CH3C(C)(O)O on Ir(100) by rev-vdW-DF2 -> net atoms-in-molecules (AIM) charge of the adsorbate -0.97 e, change in work function due to adsorption of one adsorbate per 1.19 nm² -0.24 eV, largest harmonic frequency of the adsorbed species 3045 cm-1
SiH3 on Ru(10-15) with 5.9 preadsorbed Si atoms per nm², periodic surface cell of 1.35 square nanometres by r²SCAN+rVV10//rev-vdW-DF2 (remark: the same calculation in rev-vdW-DF2 missed its lab check on clean surfaces) -> formation energy with SiH4(g) and H2(g) as reference states -2.78 eV
amorphous HfO2 surface with 6.7 nm⁻² OH, modified by OH→Br replacement at 0.8 nm⁻², recoil ejection of Br from the surface, topmost Br, bonded to 1 surface Hf atom, initial velocity along the outward normal, 1.19 nm² supercell, T = 0 K by r²SCAN molecular dynamics (remark: not checked against measurements; it probably comes clear as an ion, and the cost of making it neutral is counted; a learned potential made the glass; from the kinematics of one elastic head-on hit from behind, so not a sputtering threshold) -> minimum incident He ion energy to reach the recoil threshold 31.3 eV, minimum incident Ne ion energy to reach the recoil threshold 8.84 eV, minimum incident Ar ion energy to reach the recoil threshold 6.40 eV, minimum incident Kr ion energy to reach the recoil threshold 5.69 eV, minimum incident Xe ion energy to reach the recoil threshold 6.05 eV, electron beam energy at the knock-on threshold 177 keV
diamond cubic Si (space group No. 227), Bi on a lattice site complexed with C at an interstitial site (Bi_Si–C_i), total magnetic moment 1 μB for q = 0 and 0 μB for q = -1 by HISS (remark: such values missed their lab check) -> E_rel (q = 0, from the q = -1 geometry) 0.12 eV, S (q = 0, from the q = -1 geometry) 4.0, effective phonon energy at charge 0, 0/-1 configuration coordinate 31 meV, E_rel (q = -1, from the q = 0 geometry) 0.12 eV, S (q = -1, from the q = 0 geometry) 3.9, effective phonon energy at charge -1, 0/-1 configuration coordinate 31 meV
In0.5Ga0.5P(001)-(2×2):H, gain peak (mostly the symmetric C-H stretch of CH3 bonded to Zn) in the infrared difference spectrum (after less before, reacting groups only, field normal to the surface, 20 cm-1 line width) of the step Zn(CH3)2(g) + H* → ZnCH3* + CH4(g) (at a surface P atom; with one H on each dimer), slab model with a cell area of 1.3 nm² by r²SCAN+rVV10 (remark: the product may have lower forms) -> harmonic vibrational wavenumber ν̃ 3018 cm-1
HfSiO4 (space group I41/amd), La on Hf's site next to P on Si's site, charge -1, spin 1/2, about C1 symmetry, nucleus: O with 1 P at 1.61 Å and 2 Hf at 2.18 to 2.30 Å, 1.61 Å from the atom with the most spin by r²SCAN on HSE06 geometries (remark: this charge is never the stable one) -> quadrupolar coupling constant χ of oxygen-17 -5.63 MHz, atomic spin population (Voronoi partitioning) 0.042 electrons
hydroxylated α-cristobalite SiO2(101) (single silanols, 4.9 OH/nm²), band of the C-H stretch of CH bonded to two C and Hf (10 modes per cell) at the reacting site after the step O-H* + HfCp2Me2 → O-Hf(C5H5)2Me* + CH4, slab model with a cell area of 1.6 nm² by GGA-PBEsol (remark: the product may have lower forms) -> mean length of the bonds involved in the stretch 1.091 angstrom
gaseous Ru(chd)(CO)2, name: dicarbonyl(1,3-cyclohexadiene)ruthenium by binary-encounter-Bethe (BEB) theory on G0W0 levels//ωB97X-D3(BJ) (remark: not checked against measurements) -> maximum total ionisation cross section by electron impact 28.3 Å², electron energy E_max at peak ionization cross section 76 eV
bare W(110), O atom (bonded to C and Si) of intact adsorbed Si(OEt)4, coverage 0.88 per nm² by r²SCAN on r²SCAN+rVV10 geometries (remark: partly dissociated, with a bond stretched by over 18%; at best metastable, as a reacted form is lower) -> Q_Bader of O (ground state) -1.38 e
the reaction 21/2 ScSi(s) + Sc(Me-amd)Cp2(g) → 19/2 ScH2(s) + 2 ScN(s) + 21/2 SiC(s) + 7/2 C(s), Me-amd: N,N'-dimethylacetamidinate by RPBE//rev-vdW-DF2 (remark: this method missed its lab check, putting depositions too far uphill) -> reaction energy without zero-point or thermal corrections -5.65 eV, ΔG at 200 °C with each gas at 1 bar -4.78 eV, ΔG at 300 °C with each gas at 1 bar -4.20 eV, ΔG at 400 °C with each gas at 1 bar -3.63 eV
P-stacked heterobilayer of GaSe-structured AlSe over PtSe2 with the AbC BccB stacking sequence, stacking listed bottom to top, anions in uppercase, layers strained to a common in-plane lattice constant by HSE06-D3(BJ) on r²SCAN+rVV10 geometries (remark: not checked against measurements) -> potential step ΔV (upper minus lower vacuum) 105.0 mV
freestanding HfO2 membrane with (001) faces and 6 cation layers, derived from the monoclinic P21/c polymorph, 2×1 in-plane supercell, bare slab, 2 In replacing Hf plus 1 O vacancy in a 53 Å² cell, dopants in the film's middle layers by one-shot HSE06 on r²SCAN+rVV10 orbitals and geometries (remark: not checked against measurements; the k-mesh can miss a band edge) -> ionization potential (IP) at the face with the higher vacuum level 8.18 eV, ionization potential (IP) at the face with the lower vacuum level 7.67 eV, E_vac − E_CBM at the surface with the higher vacuum level 4.10 eV, χ (surface with lower E_vac) 3.59 eV, calculated energy band gap (counting any surface states) 4.08 eV
Mo1 N1 (space group No. 62), S diffusing interstitially, at the energy minimum S displaces one N atom and sits on its lattice site by r²SCAN+rVV10 on rescaled r²SCAN geometries (remark: not checked against measurements; the small cell strains the interstitial, raising its energy; the barrier along one axis is at rougher settings; a lower path may have been missed) -> diffusion barrier along [010] without ZPE correction 4.54 eV, ZPE-corrected migration barrier in the [010] direction (ZPE from r2SCAN) 4.51 eV
F⁻ attack on an InF2(H2O)-NHIn(OH)2(H2O) cluster representing InN with In–N bond rupture in aqueous medium, 3 additional explicit H₂O, etchant at 1 mol L⁻¹, path starting with binding of the new group at the metal center by ωB97M-V/SMD//B3LYP-D4 (remark: this method missed its lab check; the change with temperature is unreliable; the metal has fewer neighbors than in many solids, so may react far more easily than its film; the metal may hold too few waters; ωB97M-V's barriers on metals are below measured ones; forms with a further bridge, which can be much lower, were left out) -> Gibbs free energy barrier at 80 °C (largest rise from the reactants or any preceding minimum) 77.3 kJ/mol, log10 k (Eyring, per bond, k in s⁻¹, 80 °C, 1 M etchant) 1.4
a-Al2O3 on a-SiO2, O atom (bonded to 3 Al at 1.78 to 1.92 Å; 2.7 Å from the defect's centre; 0.5 Å into the amorphous Al2O3 from the interface) at interstitial O (charge -2; 0.4 Å into the amorphous SiO2 from the interface) in a stack by r²SCAN ΔSCF on HSE06 geometries (remark: atoms' shifts narrowly missed their lab check; one small model of the interface; includes a wider rearrangement of the stack; atoms move off their sites; a lower structure may be missing) -> ΔEB(O 1s) referenced to the average line position inside the a-Al2O3 layer without the defect -2.22 eV
(110)-oriented GaP with a clean surface, etch step (*P)2(*PBr)GaBr → the surface without it + GaBr(g) (GaBr leaving; once the site has reacted with 1 Br2), in-plane supercell area: 1.25 nm2 by r²SCAN+rVV10 (remark: a structure isn't fully relaxed; it's only for a move to another site; its electronic state is in doubt; the saddle may be that of another motion) -> transition-state Bader charge of the reacting Ga atom 0.79 e
clean monoclinic ZrO2(-111) slab, C atom (bonded to 2 H, N and C; one of 4 alike) of intact adsorbed SiH2(NEt2)2, at a coverage of 0.75/nm² by r²SCAN ΔSCF on r²SCAN+rVV10 geometries (remark: not checked against measurements) -> C 1s core-level shift (CLS) vs. gas-phase BDEAS C bonded to 2 H, N and C -0.62 eV, initial-state part of the C 1s shift (relative to C bonded to 2 H, N and C in gaseous SiH2(NEt2)2) 0.40 eV, final-state (screening) part of the C 1s shift (relative to C bonded to 2 H, N and C in gaseous SiH2(NEt2)2) -1.02 eV
reactant complex (RC) of the protolysis Ta(CH3)3Cl2(g) + CH3OH(g) → Ta(CH3O)(CH3)2Cl2(g) + CH4(g), singlet state by PBE0-D3(BJ)//ωB97X-D3(BJ) (remark: not checked against measurements) -> relative enthalpy at 298 K (vs. separated reactants) -25.4 kJ/mol
surface step Si3H8* + Cl* → SiH3SiH2SiH2* + HCl* on the Ni/Si-terminated NiSi(111) surface at a preadsorbed Cl coverage of 6.9 nm⁻², periodic surface cell of 1.16 square nanometres by r²SCAN+rVV10//rev-vdW-DF2 (remark: the same calculation in rev-vdW-DF2 missed its lab check on clean surfaces' barriers; the surface itself rearranges; it binds differently on the clean surface) -> transition-state energy relative to that on the clean surface, both referenced to the gas phase 0.70 eV
Mo(110) (clean), band of the antisymmetric Si-F stretch of F bonded to Mo and Si (one mode per cell) at the reacting site before the step F* + SiF3* → SiF4 (earlier: SiF4 dissociates at its bond to F), slab model with a cell area of 1.1 nm² by GGA-PBEsol -> mean length of the bonds involved in the stretch 1.678 angstrom
amorphous ternary oxide containing indium and zinc in a mole ratio of 1 to 3, O atom (of a hydroxyl; neighbours Zn at 2.01 Å (which has 4 O), In at 2.10 Å (5 O), In at 2.54 Å (6 O); H at 0.997 Å; 1.0 Å from the defect) at interstitial H (charge +1; as a hydroxyl; nearest metals Zn at 2.3 Å, Zn at 2.5 Å, In at 2.8 Å, In at 2.8 Å and In at 3.0 Å) by r²SCAN (remark: not checked against measurements; a learned potential made the glass; includes a lasting rearrangement of the glass; without the cell's charged background, about 0.2 eV higher per unit of positive charge; with the core hole its sign may differ) -> initial-state chemical shift of the O 1s binding energy from its mean in the defect-free film 0.36 eV, O 1s binding energy shift in the initial-state approximation, relative to the same atom without the defect 0.62 eV
the reaction Co(CO)3(NO)* → Co(CO)2(NO)* + CO* on Si-terminated CoSi2(111) precovered with 5.4 Co per nm², 1.12 nm² cell by harmonic transition-state theory on RPBE//rev-vdW-DF2 (remark: an adsorbed state may be short-lived; it may split as it lands; no saddle was found on the path; may be too fast, as any rise to the separated fragments isn't counted) -> log10 of the forward rate coefficient in s⁻¹ at 200 °C 13.0, log10 of the forward rate coefficient in s⁻¹ at 300 °C 13.1, log10 of the forward rate coefficient in s⁻¹ at 400 °C 13.1
amorphous In-Ga-Zn-O (In:Ga:Zn = 2:3:1), O atom (bonded to 2 In and 1 Ga; to 2 In, 1 Ga and 1 Zn without the defect; 3.06 Å from the defect) at an O vacancy (charge +2; the missing O was bonded to 1 In and 2 Ga; nearest metals Ga at 2.2 Å, In at 2.2 Å, Ga at 2.8 Å, Zn at 3.0 Å and In at 3.1 Å) by r²SCAN (remark: such values missed their lab check; a learned potential made the glass) -> nuclear quadrupole coupling constant C_Q of ¹⁷O 4.16 MHz, quadrupole asymmetry parameter η 0.86
Y-doped wurtzite AlN with Y on 8.33% of cation sites, biaxially strained (+2%) (0001) film, single Al44Y4N48 SQS, coherent polarization reversal through the layered hexagonal phase by GGA-PBEsol (remark: the same calculation in r2SCAN+rVV10 missed its lab check; real films switch at far lower fields) -> Ec,int from the path's maximum slope, forward direction 23.8 MV/cm, Ec,int from the path's maximum slope, backward direction 23.8 MV/cm
Al(C2H5)3Cl* + ZrCl3* → Al(C2H5)2Cl* + Zr(C2H5)Cl3* on the Al-terminated (110) surface of D0₂₃ ZrAl3 by rev-vdW-DF2 (remark: the saddle is only one stage's, and another may be higher; DFT didn't follow the whole path) -> breaking Al-C bond distance at the TS 2.06 angstrom, transition-state C–Zr distance for the bond being formed 3.24 angstrom, imaginary frequency of the transition state (magnitude, rigid slab) 56 cm-1, total net Bader charge of the adsorbed species in the TS geometry -1.77 e, zero-point vibrational energy correction to the forward reaction barrier 0.00 eV
hydroxylated wurtzite ZnO(10-10), with 3.0 terminal OH, 3.0 bridging OH and 3.0 H2O per nm², reaction O-H* + BCl3 → O-BCl2* + HCl (first ligand exchange), 1.34 nm² cell by r²SCAN+rVV10 (remark: other bonds change too) -> bond distance of the new B-O bond in the product state 1.30 angstrom
reactant complex (RC) of the protolysis YCl3(g) + H2O2(g) → Y(OOH)Cl2(g) + HCl(g), singlet state by PW6B95-D3(BJ)//ωB97X-D3(BJ) (remark: not checked against measurements) -> relative enthalpy at 298 K (vs. separated reactants) -105.7 kJ/mol
Ni(CH3CH(CH2)CH3)Cl adsorbed on Al-terminated Ni2Al3(10-11) by rev-vdW-DF2 -> closest Ni(ads)–Al(surf) contact 2.32 angstrom, closest C(ads)–Al(surf) contact 2.09 angstrom, closest Cl(ads)–Al(surf) contact 2.33 angstrom, adsorbate Ni–C bond length 2.29 angstrom, length of the longest C-C bond within the adsorbed species 1.54 angstrom, adsorbate Ni–Cl bond length 2.35 angstrom
AlN(10-10) passivated with one NH2 group on every outermost Al and one H atom on every outermost N, band of the rock of NH2 bonded to Al and Hf (one mode per cell) at the reacting site after the step N-H* + HfCl4 → N-HfCl3* + HCl, slab model with a cell area of 0.9 nm² by GGA-PBEsol (remark: not checked against measurements; the product may have lower forms; less sure, as it couples to atoms that were held; rough, from few k-points) -> IR band intensity per simulation cell (sum over both field directions parallel to the surface) 270 km/mol
wurtzite GaN, Mo at an interstitial site (Mo_i), charge +2, spin 1, about Cs symmetry, nucleus: Ga with 4 N at 1.83 to 2.06 Å and 1 Mo at 2.43 Å, 2.43 Å from the atom with the most spin, mean of 2 alike by r²SCAN on HSE06 geometries -> ⁶⁹Ga nuclear quadrupole coupling eQV_zz/h -59.3 MHz, atomic spin population (Voronoi partitioning) 0.024 electrons
Te-site-doped 2H-MoTe2 (P63/mmc) with an atomic ratio P/(Te + P) of 1% (2.6×10²⁰ cm⁻³), bulk layered compound, periodic impurities in the neutral charge state, lattice vectors from r2SCAN+rVV10 before doping, SOC off by r²SCAN on r²SCAN+rVV10 geometries (remark: not checked against measurements; one dopant per cell can't show mixed charge states) -> host-band free-carrier density normalised to the dopant density 0.00
aqueous-phase Si–N bond scission in the SiCN cluster model Si(CH2SiH3)(OH)2-NHSiH3 by HF in the presence of H3PO4, 1 M pre-complexed etchant, +3 explicit H2O, associative route by ωB97M-V/C-PCM//B3LYP-D4 (remark: this method missed its lab check; ωB97M-V's Si-N barriers are far below those from measured etch rates) -> Gibbs free energy barrier at 25 °C (largest rise from the reactants or any preceding minimum) 52.9 kJ/mol, per-bond log10 TST rate (rate in s⁻¹) for 1 M preassociated etchant at T = 25 °C 3.5